Computed values

Within vdW-DF, θ-TaN in P-6m2 is found to have a DOS near E_F (about ±0.2 eV) of 0.034 states/eV per atom. Pd3AuCuSn in P3m1 was studied in DFT-PBE, where its DOS near E_F (about ±0.2 eV) equals 0.405 states/eV per atom, its ħω_p (directional average) equals 5.578 eV, its basal-plane Drude plasma energy ħω_p equals 5.983 eV, its bare c-axis plasma frequency ω_p,c equals 4.661 eV, its ρ_0λ averaged over transport directions equals 11.14 10⁻¹⁶ Ω m² and its bulk resistivity × MFP, basal plane equals 9.956 10⁻¹⁶ Ω m². Within DFT-r2SCAN, Ru2Ni in P4/nmm (under biaxial strain of +2% in the (100) plane, other dimensions fixed) is found to have a DOS near E_F (about ±0.2 eV) of 1.309 states/eV per atom, a strain-induced change in total energy of 19.44 meV per atom and an avg. in-plane stress (+ = tension) of 11.95 GPa. PdAg2Cu3Sn2 in Pm was studied in WC, where its DOS near E_F (about ±0.2 eV) equals 0.316 states/eV per atom. Within DFT-PBEsol, Sr2Co2O5 in P4/mmm (NSP calculation) is found to have a DOS near E_F (about ±0.2 eV) of 1.660 states/eV per atom and an energy relative to the ferromagnetically initialized state of 507.7 meV per Co atom. Within DFT-PBE, BiRuAl2O6 in R3 (in the BiRuFe2O6 lattice) is found to have a DOS near E_F (about ±0.2 eV) of 0.444 states/eV per atom, a spin polarisation of the electronic states near the Fermi level of -98.41 % and a largest single-site spin moment (m_max) of 0.853 Bohr magnetons. AlB2-type ThAl2 (+1.2% uniaxial deformation along [0001]) was studied in DFT-PBEsol, where its DOS near E_F (about ±0.2 eV) equals 0.230 states/eV per atom, its average Fermi velocity equals 4.272 10⁵ m/s, its strain-induced change in total energy equals 0.628 meV per atom and its tension-positive uniaxial stress equals 0.724 GPa. Within DFT-PBE, TaWS4 in P-6m2 is found to have a DOS near E_F (about ±0.2 eV) of 0.385 states/eV per atom. ordered W0.5Mo0.5N in P3m1 was studied in DFT-PBE, where its DOS near E_F (about ±0.2 eV) equals 0.649 states/eV per atom. MgCu2 in Fd-3m (at 10 GPa) was studied in RPBE, where its DOS near E_F (about ±0.2 eV) equals 0.405 states/eV per atom. Within TPSS, HfNbN2 in P-6m2 is found to have a DOS near E_F (about ±0.2 eV) of 0.343 states/eV per atom and an average Fermi velocity of 4.577 10⁵ m/s. KIn2CP in P4mm (-1.5% (110) biaxial strain) was studied in PBEsol+SOC (remark: doubtful), where its DOS near E_F (about ±0.2 eV) equals 0.160 states/eV per atom. Mn2Fe2N in Cmmm (-1.5% uniaxial deformation along [001]) was studied in DFT-PBEsol, where its DOS near E_F (about ±0.2 eV) equals 1.214 states/eV per atom, its spin polarisation of the electronic states near the Fermi level equals 2.76 %, its largest single-site spin moment (m_max) equals 1.771 Bohr magnetons, its strain-induced change in total energy equals 1.415 meV per atom and its tension-positive uniaxial stress equals -3.026 GPa. CoPdSbAs in Pmm2 (-2.4% (001) biaxial strain) was studied in DFT-PBEsol, where its DOS near E_F (about ±0.2 eV) equals 0.551 states/eV per atom, its strain-induced change in total energy equals 10.46 meV per atom and its avg. in-plane stress (+ = tension) equals -4.182 GPa. Within DFT-PBEsol, V2HfTa2C5 in Immm (+1.6% (010) biaxial strain) (remark: doubtful: the k-mesh, or the interpolation on it, may be too coarse) is found to have a DOS near E_F (about ±0.2 eV) of 0.381 states/eV per atom. Within DFT-r2SCAN, TiAl3 in I4/mmm (on the lattice of ZrAl3) is found to have a DOS near E_F (about ±0.2 eV) of 0.341 states/eV per atom.